Compound	Symmetry	Case	Functional	DOS within ~0.4 eV of EF [states/eV per atom]
BaHf3N4	P63/mmc	Ti substituting for Hf (site 2 of 2), 1 in 18	hybrid DFT (HSE06)	0.225